r2SCAN (VASP) predicts that interstitial Cu at the I3 (T2) stacking fault on (0001) in Ge (P63/mmc) (charge +1, relative to its lowest site in the bulk) (remark: not checked against measurements; the reference site may not be converged) has a site energy ΔE for 6-fold Ge coordination, 4.9 Å from the central plane of the planar defect of 0.065 eV, an E_site at d = 13.2 Å from the fault center (next to 6 Ge, min. of 2 distinct values) of 0.072 eV and an E_seg (13.2 Å from the fault midplane, coordinated by 6 Ge, highest of 2 distinct values) of 0.264 eV. PBEsol on rescaled r2SCAN geometries (VASP) gives interstitial H at the intrinsic stacking fault on (111) in Au (Fm-3m) (relative to its lowest site in the bulk) (remark: not checked against measurements) a site energy ΔE for 4-fold Au coordination, 3.0 Å from the central plane of the planar defect of -0.043 eV. PBEsol on rescaled r2SCAN geometries (VASP) gives P substituting for Al at the (111) coherent twin boundary in aluminum (Fm-3m) (ΔE = E(site) − E(bulk site)) (remark: not checked against measurements; a lower structure may be missing) an E_site at d = 0.0 Å from the fault center (hexagonal layer) of -0.051 eV and an E_seg (cubic stacking, 2.3 Å from the fault midplane) of -0.054 eV. r2SCAN (VASP) gives interstitial Cu at the extrinsic stacking fault on (111) in GaAs (F-43m) (charge +1, relative to its lowest site in the bulk on the polar fault's lower-energy side) (remark: not checked against measurements; uncertain by about 0.005 eV from the potential step across the fault) a defect site energy at a distance of 0.1 Å from the central plane of the fault in the cation-face direction (coordination: 3 As, 3 Ga) of -0.025 eV, a defect site energy at a distance of 0.4 Å from the central plane of the fault in the anion-face direction (coordination: 4 Ga) of 0.187 eV, a site energy at 0.4 Å from the fault center toward the cation face, next to 4 As of -0.032 eV, a defect site energy at a distance of 1.4 Å from the central plane of the fault in the cation-face direction (coordination: 3 As, 3 Ga) of -0.025 eV, a site energy at 1.8 Å from the fault center toward the anion face, next to 3 As and 3 Ga of -0.051 eV and a site energy at 3.3 Å from the fault center toward the anion face, next to 3 As and 3 Ga of 0.002 eV. PBEsol on rescaled r2SCAN geometries (VASP) predicts that W_Ru at the ISF on the (111) plane in ruthenium metal (Fm-3m) (ΔE = E(site) − E(bulk site)) (remark: not checked against measurements) has an E_site at d = 1.1 Å from the fault center (hexagonal layer) of 0.046 eV, an E_seg (cubic stacking, 3.2 Å from the fault midplane) of 0.022 eV and an E_seg (cubic stacking, 5.4 Å from the fault midplane) of -0.012 eV. r2SCAN (VASP) predicts that S_P at the (110) APB in gallium(III) phosphide (F-43m) (boundary with a lateral offset from the ideal structure, +1 charge state, energy at its bulk site set to zero) (remark: not checked against measurements) has an E_seg (1.0 Å from the fault midplane, coordinated by 1 P + 3 Ga) of 0.569 eV, a site energy ΔE for 4-fold Ga coordination, 2.9 Å from the central plane of the planar defect of -0.057 eV, a site energy ΔE for 4-fold Ga coordination, 4.8 Å from the central plane of the planar defect of 0.009 eV and a site energy ΔE for 4-fold Ga coordination, 6.8 Å from the central plane of the planar defect of -0.022 eV. r2SCAN (VASP) predicts that Se substituting for Ag at the (111) coherent twin boundary in elemental silver (Fm-3m) (ΔE = E(site) − E(bulk site)) (remark: not checked against measurements) has an E_site at d = 0.0 Å from the fault center (hexagonal layer) of -0.026 eV, an E_seg (cubic stacking, 2.4 Å from the fault midplane) of -0.025 eV and an E_seg (cubic stacking, 4.8 Å from the fault midplane) of -0.001 eV. r2SCAN (VASP) gives Bi_P at the ISF on the (111) plane in aluminium phosphide (F-43m) (charge state 0, relative to its bulk site) (remark: not checked against measurements) a site energy E_site in hexagonal (ABA) stacking at a distance of 0.4 Å from the central plane of the fault in the anion-face direction of -0.032 eV, an E_site at d = 2.8 Å from the fault center (cation-face side, hexagonal layer) of -0.025 eV, a site energy at 3.6 Å from the fault center toward the anion face (cubic stacking) of -0.010 eV, a site energy at 5.9 Å from the fault center toward the cation face (cubic stacking) of -0.003 eV and a site energy at 9.9 Å from the fault center toward the anion face (cubic stacking) of 0.000 eV.